formula & symmetry & functional & remark & result \\
\hline
tetragonal GeSnO4 & #113 & GGA-PBEsol & - & theoretical density 6.555 g cm⁻³; average nearest-neighbor distance 1.927 angstrom; cell parameter a 4.599 angstrom; c-axis lattice parameter 6.117 angstrom; average nearest-neighbor distance at the 6-coordinate Sn site 2.053 angstrom \\
W6PtCu & Pm-3 & EAM (force field) & - & cell volume per atom 16.2 Å³ per atom \\
trigonal GeSi3C4 & #156 & GFN1-xTB (tight binding) & - & cell volume per atom 11.5 Å³ per atom \\
orthorhombic Al4PSb3 & #25 & GGA-PBEsol & - & cell volume per atom 26.8 Å³ per atom \\
orthorhombic NbPtS2Se2 & #44 & GGA-PBE & - & density of states N(E) averaged over approximately EF ± 0.4 eV 0.454 states/eV per atom \\
tetragonal NaBaInP2 & #115 & PET-OMAD-S (machine-learned potential) & - & E_f -0.20 eV per atom \\
CSi7 & Amm2 & LAK & doubtful: it includes the strain energy of another functional's geometry & E_f 0.23 eV per atom \\
orthorhombic Nb3TaCN3 & #25 & rSCAN & - & density of states N(E) averaged over approximately EF ± 0.2 eV 0.459 states/eV per atom \\